First-principles data

crystal & space group & system & theory & remark & result & experiment \\
\hline
ZnCl$_2$(cr) & - & framework structure, space group Pna21, 4 formula units per primitive cell & r2SCAN+rVV10//rev-vdW-DF2 & the same calculation in rev-vdW-DF2 missed its lab check on differences between like compounds; melting and decomposition are ignored & log10 VP (Pa, 25 °C) -13.0; log10 VP (Pa, 250 °C) -1.6; log10 VP (Pa, 300 °C) -0.3; log10 VP (Pa, 350 °C) 0.7; sublimation point at 1 Torr 701 K & - \\
gas-phase dissociative ionization e⁻ + AlBr3(thf) → AlBr2(thf)⁺ + Br + 2 e⁻ & - & thf: tetrahydrofuran & PBE0-D3(BJ)//ωB97X-D3(BJ) & not checked against measurements & 0 K thermochemical limit for the reaction 10.19 eV & - \\
O interstitial in a TiN(001)-electroded amorphous Ta$_2$O$_5$ stack with 5.2 extra O atoms per nm² of area & - & 1.8 Å from the terminating plane of the electrode at interface 2, density per area 8.6×10¹³ cm⁻² & HSE06 & one site in one model; includes another atom's leaving its site; only its sign was checked against measurements & ΔΦ$_B$,n (> 0 when the effective work function increases) -0.19 eV & - \\
Ta-Be compound Ta$_2$Be & I4/mcm & geometry optimized at the r²SCAN level & LAK + Boltzmann transport with a constant mean free path & not checked against measurements & orbital contribution to the transverse MR ratio (3-axis avg., B·λ = 100 T·nm) 2.5 %; orbital contribution to the transverse MR ratio (3-axis avg., B·λ = 1000 T·nm) 62 %; longitudinal orbital MR ratio [ρ(B) − ρ(0)]/ρ(0) at Bℓ = 100 T nm, three-axis mean 1.1 %; longitudinal orbital MR ratio [ρ(B) − ρ(0)]/ρ(0) at Bℓ = 1000 T nm, three-axis mean 17 % & - \\
bilayer of a-Al$_2$O$_3$ on top of a-InGaZnO$_4$ & - & O atom (bonded to 1 Al at 1.80 Å, 1 Ga at 1.83 Å and 1 In at 2.14 Å; 2.6 Å from the defect's centre; 0.4 Å into the amorphous Al2O3 from the interface) at an O vacancy with added F (charge +1; 2.3 Å into the amorphous Al2O3 from the interface) in a stack & PBEsol ΔSCF on HSE06 geometries & atoms' shifts narrowly missed their lab check; one small model of the interface; the band offset between the layers probably has the wrong sign & O 1s BE shift (reference: mean peak position inside the amorphous InGaZnO$_4$, defect absent) 0.73 eV; initial-state part of ΔE$_B$(O 1s) w.r.t. the mean E$_B$ of interior sites in amorphous InGaZnO$_4$ with the defect absent -0.01 eV; screening contribution to the O 1s binding-energy shift with respect to the average inside the a-InGaZnO$_4$ without the defect 0.74 eV & - \\
coherently strained Al$_{0.25}$Ga$_{0.75}$N on GaN(0001) & - & N atom (bonded to 1 Al at 1.90 Å and 3 Ga at 1.92 to 1.99 Å; 2.3 Å from the defect's centre; 6.2 Å into the Al0.25Ga0.75N from the interface at the Ga face (0001) of GaN) at interstitial H (charge -1; 4.8 Å into the Al0.25Ga0.75N from the interface at the Ga face (0001) of GaN) in a stack & r2SCAN ΔSCF on HSE06 geometries & atoms' shifts narrowly missed their lab check; one small model of the interface; the alloy is an ordered stand-in; includes this model's interface dipole & N 1s core-level shift relative to the mean binding energy inside defect-free GaN -0.59 eV & - \\
gaseous ReBr5 & - & name: rhenium pentabromide & ωB97M-V without VV10//ωB97X-D3(BJ) & not checked against measurements & isotropic static electronic polarizability 23.9 Å³ & - \\
the gas-phase dissociation SiMe3(dmp)⁺ (rearranged) → SiMe3⁺ + dmp & - & dmp: 3-dimethylaminopropyl & ωB97M-V//ωB97X-D3(BJ) & not checked against measurements & dissociation energy at 0 K 2.70 eV & - \\
MoO2Cl2 adsorbed on Si(110), with one H on each top Si atom & - & coverage 0.80 per nm², intact & r2SCAN+rVV10 & at best metastable, as a reacted form is lower in r2SCAN+rVV10 & shortest adsorbate-surface Mo(ads)···H(surf) contact (non-bonded) 2.89 Å; largest change in molybdenum-oxygen bond length on adsorption 0.004 Å; largest change in molybdenum-chlorine bond length on adsorption 0.004 Å & - \\
AlN with 8.33% cation-site Sc doping in the layered-hexagonal (h-BN-type) phase, layers held planar & - & no applied stress, one SQS realization with cell contents Al$_{44}$Sc$_4$N$_{48}$ & HSE06 on r2SCAN+rVV10 geometries & not checked against measurements & E − E$_{wz}$ 172.2 meV per formula unit & - \\
bare (110) face of tungsten & - & full inhibitor layer of (dimethylamino)trimethylsilane (bound by SiMe3(NMe2) → SiC5H14N* + ½ H2), 1.48 nm² supercell, coverage of 2.0 molecules/nm² & rev-vdW-DF2//r2SCAN+rVV10 & r2SCAN+rVV10 missed its lab check on layers' densities and losses & mean energy of reaction per molecule -1.21 eV; energy change on re-adsorption of the most loosely bound inhibitor molecule -1.09 eV & - \\
OH⁻-induced Si–Si cleavage of SiH(SiH$_3$)(OH)-SiH$_3$ in water (cluster model for Si) & - & 3 extra explicit H2O, [etchant] = 1 M, associative pathway & LC-ωPBE-D3(BJ)/SMD//B3LYP-D4 & this method missed its lab check & free energy of the product complex with respect to the isolated reactants at 25 °C -87.7 kJ/mol & - \\
In solute at the Σ5(210)[001] STGB in bcc Mo & - & A = 0.89 nm² per solute & r2SCAN & not checked against measurements & surface binding energy of the solute relative to a substitutional site in bulk Mo, negative for binding, at the most stable site on either fracture surface -2.86 eV & - \\
bare (111) face of platinum & - & reaction Hf(NEtMe)4 → Hf(NEtMe)3* + NEtMe* (Hf(NEtMe)4 = tetrakis(ethylmethylamido)hafnium), supercell area of 1.07 nm² & optB88-vdW//r2SCAN+rVV10 & not checked against measurements; its electronic state is in doubt & reaction energy with the products still adsorbed, referenced to the separated reactants -3.48 eV & - \\
monoclinic HfO2 & P21/c & Au on Hf's site, charge +2, spin 1/2, about C1 symmetry, nucleus: Hf with 7 O at 2.01 to 2.29 Å, 2.19 Å from the atom with the most spin, mean of 2 alike & HSE06 & - & Voronoi spin population of the atom -0.010 electrons; local p-channel spin population (PAW-sphere projection) -0.001 electrons; d contribution to the site's PAW-sphere spin magnetisation -0.009 electrons & - \\
reaction Rh(cyclo[CH2CHCHCHCHCH])(MeCp)* → Rh(MeCp)* + cyclo[CH2CHCHCHCHCH]* on Rh(211) & - & - & optB88-vdW//rev-vdW-DF2 & the same calculation in rev-vdW-DF2 missed its lab check; a bond is so stretched that an adsorbate may be little more than its pieces & reaction barrier measured from the adsorbed reactant 0.33 eV & - \\
Pca2_1 Hf$_{0.5}$Zr$_{0.5}$O$_2$ (001) slab in vacuum (6 cation layers) & - & polar axis c, Hf and Zr in alternate planes, 1×2 cell, with 2 × (OH⁻ added on the positive face and H⁺ added on the negative face), doped with 1 Ge for Hf per 53 Å² cell, dopants in the outermost cation layer at the polarization's negative face & r2SCAN on r2SCAN+rVV10 geometries & not checked against measurements; includes a lasting rearrangement of the host & solution energy E$_{sol}$ of Ge from rutile-type GeO$_2$, with release of monoclinic HfO$_2$ -0.599 eV per Ge & - \\
zinc blende Al0.83Sc0.17N with O on 6.25% of the anion sites and compensating vacancies on 2.08% of the cation sites & - & stress-free, one quasi-random Al39Sc8N45O3 cell & r2SCAN+rVV10 & - & effective coordination number of oxygen 2.7; average bond distance of O to its bonded neighbors 1.852 Å & - \\
clean Si(001)-2×1, strained by +1.5% in its plane & - & reaction N (adatom) + Si (top layer) → N (top layer) + Si (adatom) (an adatom's exchange into the top layer), 2.44 nm² cell & r2SCAN+rVV10 & not checked against measurements & net energy change on reaction, ΔE 0.61 eV & - \\
Al(111) & Fm$\bar{3}$m & without surface reconstruction & RPBE on rescaled PBEsol geometries & not checked against measurements & E$_{surf}$ 0.8 J m-2 & Al (Fm-3m): mean surface energy = 1.14 J/m² (in ultra high vacuum or helium) \\
I⁺ + Ga + 2e⁻ channel in the electron ionization of gas-phase GaI & - & - & ωB97M-V//ωB97X-D3(BJ) & not checked against measurements & 0 K thermochemical limit for the reaction 13.67 eV & - \\
Cu & Fm$\bar{3}$m & close-packed ledge of type A, with a fourfold microfacet, on (111)-oriented surfaces, vicinal model: unreconstructed (223), single-height steps, terrace width = 10.2 Å & LDA on rescaled PBEsol geometries & such dipoles came out smaller than the few measured ones & dipole moment per step-edge period μ$_{step}$ (positive for a work function decrease) 0.122 D & - \\
Al-doped polar orthorhombic HfO$_2$ (Pca2₁) with Al on 12.5% of cation sites, compensating vacancies on 3.12% of O sites, and the dopants filling adjacent cation planes normal to b in turn & - & supercell of Hf$_{28}$Al$_4$O$_{62}$, σ$_{ij}$ = 0 for all components & r2SCAN & not checked against measurements & lattice constant a 5.231 Å; b 4.971 Å; lattice constant c 5.053 Å & - \\
non-crystalline InGaZnO$_4$ & - & reaction Ga-O + H2 → Ga-H + H-O of one molecule with one Ga-O bond, at one 1.84 Å bond selected for low product energy, attacked Ga coordinated by 4 O, leaving O by 2 Ga and 1 Zn, its other bonds at 89° and 96° to the breaking bond & PBE0-D3(BJ) on r2SCAN+rVV10 geometries & a learned potential made the glass; reducing the cations instead may be far more favourable & calculated E$_g$(Γ) of the product cell 3.45 eV & - \\
reaction IrH(PF$_3$)$_2$* → IrH(PF$_3$)* + PF$_3$* on Si-terminated IrSi(011) (axes b < a < c) & - & - & harmonic transition-state theory on r2SCAN+rVV10//rev-vdW-DF2 & the same calculation in rev-vdW-DF2 missed its lab check on barriers & log10(k$_f$/s⁻¹) at 200 °C -4.7; log10(k$_f$/s⁻¹) at 300 °C -1.5; log10(k$_f$/s⁻¹) at 400 °C 0.8; log10 of the reverse rate coefficient in s⁻¹ per surface site at 300 °C, for unit coverages of the reacting species 0.4 & - \\
neutral H atom interacting with a neutral Ta atom in vacuum & - & vs. E$_{cm}$, classical scattering on the repulsive part of V(r), lowest state found & scalar-relativistic CCSD(T) & not checked against measurements & momentum transfer cross-section σ$_{mt}$ at a collision energy of 100 eV 1.17 Å²; momentum transfer cross-section σ$_{mt}$ at a collision energy of 300 eV 0.573 Å²; momentum transfer cross-section σ$_{mt}$ at a collision energy of 1000 eV 0.223 Å²; momentum transfer cross-section σ$_{mt}$ at a collision energy of 3000 eV 0.0826 Å² & - \\
MoO$_2$Br$_2$_ads → MoO$_2$Br_ads + Br_ads on silicon-terminated tetragonal MoSi$_2$(112) & - & - & r2SCAN+rVV10//rev-vdW-DF2 & the same calculation in rev-vdW-DF2 missed its lab check; the top lies below the separated reactants or products & reaction barrier measured from the adsorbed reactant -0.08 eV; E$_{TS}$ relative to the gas-phase reactant -3.42 eV & - \\
HfO$_2$:Ba (Pca2₁, 3.12% cation-site substitution, 1.56% of O sites vacant for charge balance) & - & -2% biaxial strain relative to the polar phase's (111) plane, lowest-energy orientation for this phase, one Hf$_{31}$BaO$_{63}$ SQS cell & r2SCAN+rVV10 & not checked against measurements & energy relative to the polar orthorhombic Pca2_1 film 0.0 meV per formula unit & - \\
OsF + F channel of gas-phase OsF$_2$ dissociation & - & - & CCSD(T)//ωB97X-D3(BJ) & not checked against measurements; includes a large, rough spin-orbit shift & D_0 5.17 eV & - \\
amorphous InZnO_x (In/Zn = 1/1) & - & O atom (bonded to 3 In and 1 Zn; 3.49 Å from the defect) at an O vacancy (charge 0; the missing O was bonded to 3 In and 1 Zn; nearest metals In at 2.0 Å, In at 2.4 Å, Zn at 2.6 Å, In at 2.8 Å and Zn at 3.4 Å) & HSE06 on r2SCAN geometries & such values missed their lab check; a learned potential made the glass & NQCC C_Q for ¹⁷O -3.01 MHz & - \\
Ba-doped monoclinic Hf$_{0.25}$Zr$_{0.75}$O$_2$ (P21/c) with Ba on 6.25% of cation sites and charge-compensating vacancies on 3.12% of O sites & - & no applied stress, one SQS realization with cell contents Zr$_{23}$Hf$_7$Ba$_2$O$_{62}$ & r2SCAN+rVV10 & not checked against measurements & bulk modulus (Voigt–Reuss–Hill average) 153 GPa; modulus of rigidity (Hill average) 88 GPa & - \\
tetragonal P42/nmc HfO$_2$ with Mn substituting 6.25% of the cation sites and charge-compensating vacancies on 3.12% of the O sites & - & no applied stress, one SQS realization with cell contents Hf$_{30}$Mn$_2$O$_{62}$ & r2SCAN & the same calculation in r2SCAN+rVV10 missed its lab check; the tetragonal cell is distorted, and is tetragonal only on average & mean static relative permittivity at constant strain 29.1; lowest principal low-frequency permittivity at constant strain, electronic plus ionic 23.1; intermediate principal value of the clamped static dielectric tensor 28.0; highest principal static k value at fixed strain 36.3 & - \\